Compound; Space group; System; Theory; Volume [Å³/atom]
C1 Hf6 N5; No. 164; +0.5% uniaxial strain along [1-100]; PBEsol; 11.5